Within AM05, K5PtAgO2 (P4/mmm) is found to have a volume of 28.4 Å³/atom.
Within DFT-PBEsol, Ca2Ta2O7 (Fd-3m) (+0.5% uniaxial strain along [110]) is found to have an electron effective mass of 0.69 m_e.
Within MACE-MPA-0 (machine-learned potential), trigonal RbGaBiH (P3m1) is found to have an elastic constant C44 of 8.17 GPa, a Poisson's ratio (Hill average) of 0.315, a longitudinal speed of sound in a polycrystal of 2.495 km/s, a transverse speed of sound in a polycrystal of 1.297 km/s and an elastic Debye temperature of 141.7 K.
Within AM05+SOC, Nb3Ru (P4/mmm) is found to have a density of states within about 0.2 eV of the Fermi level of 0.557 states/eV per atom.
Within EAM (force field), monoclinic PdPt<sub>4</sub> (C2/m) (-0.5% strain applied along the [010] axis) is found to have a volume of 14.9 Å³/atom.
Within PET-OMat-S (machine-learned potential), W2CoPtNi2 (P4mm) is found to have a volume of 13.3 Å³/atom.
Within r²SCAN+D3(BJ), Sb2S7 (P-1) is found to have a density of 3.278 g/cm³, a mean distance to the nearest neighbour of 2.253 Å, a lattice constant a of 6.640 Å, a lattice constant b of 6.658 Å, a lattice constant c of 10.87 Å and a mean distance from the Sb site to its 4 nearest neighbours of 2.441 Å.
double perovskite LiLa<sub>2</sub>TaO<sub>6</sub> (under an applied pressure of 3 GPa) was studied in DFT-PBEsol, where its electron effective mass equals 2.02 m_e.
Within DFT-PBEsol, Sc3IrO6 (R-3) (+1% biaxial strain in the (0001) plane) is found to have a computed smallest direct gap of 2.002 eV.
Nb2TaMoSe8 (Pmm2) was studied in rev-vdW-DF2, where its volume equals 21.7 Å³/atom.
tetragonal W<sub>2</sub>Ta<sub>3</sub>Ni (P4/mmm) ([001], [100] shear strain component = +2.25%) was studied in DFT-r2SCAN, where its computed band gap equals 0.00 eV.
Within rVV10, triclinic C<sub>9</sub>H<sub>11</sub>NO<sub>3</sub> (P1) (under an applied pressure of 2 GPa) (remark: without LO-TO splitting) is found to have a highest zone-center phonon of 3236 cm-1.
Within TPSS, cubic Sr<sub>6</sub>SnO<sub>8</sub> (Fm-3m) is found to have a formation energy of -2.63 eV/atom.
trigonal U<sub>2</sub>N<sub>2</sub>S (P-3m1) was studied in DFT-PBEsol, where its computed band gap equals 0.00 eV.
Within rVV10, rhombohedral PbZnTe<sub>2</sub> (R3m) is found to have a computed smallest direct gap of 0.839 eV.
Within DFT-r2SCAN, YAgMo2O8 (P-3m1) (remark: doubtful: two programs disagree under PBEsol) is found to have an electron effective mass of 2.21 m_e.